Simulation summary

In experiments on ZnS (phase not stated), the band gap is 3.7 eV (0 K). At the DFT (r2SCAN) level, ZnS (I4/m) shows a theoretical VBM–CBM gap of 2.7 eV.
At the DFT-LDA level, Pb2SSnTe2 (P-3m1, No. 164) shows a conduction-band effective mass of 0.12 m_0.
At the GFN1-xTB (tight binding) level, NiRu7 (P-6m2, No. 187) (-1% isotropic strain within the (10-10) plane) shows an atomic volume of 14 Å3/atom.
According to SOGGA, CdO3Zr (Pnma, No. 62) has a Debye characteristic temperature from elastic data of 473.2 K.
At the HSE03 level, Ag3CuSe2 (R32, No. 155) (-0.5% isotropic strain within the (11-20) plane) shows a theoretical VBM–CBM gap of 0.3 eV.
At the DFT (r2SCAN) level, Pb4STe3 (R-3m) (+3% biaxial strain in the (0001) plane) shows a cell parameter a of 4.658 Å, a unit-cell edge length c of 85.66 Å, a crystal density of 7.698 g/cm³, an average nearest-neighbour interatomic distance of 3.215 Å, a smallest first-neighbour distance of tellurium of 3.276 Å and a longest Te bond length in the first coordination shell of 3.287 Å.
According to hybrid DFT (HSE06), Al6Si5 (R-3c, No. 167) (under 5 GPa) has a directional harmonic mean hole mass ⟨1/mh*⟩⁻¹ of 0.354 m_0.
According to PET-MAD-S 1.6 (machine-learned potential), Al5As3In2P4 (R3m, No. 160) has an E_form of -0.6 eV/atom.